Simulation summary

amorphous SiO2 with 4.1 OH per nm², reaction MoOF4 → MoOF3* + F* (opening one of the surface's Si-O bonds), 1.45 nm² cell by r2SCAN+rVV10 (remark: one patch of a glass that a learned potential made; the slab has a lower form) -> Bader partial charge on the reacting Si atom in the transition-state structure 3.36 e, Bader partial charge on the reacting O atom in the transition-state structure -1.61 e, Bader partial charge on the reacting Mo atom in the transition-state structure 3.02 e, Bader partial charge on the reacting F atom in the transition-state structure -0.74 e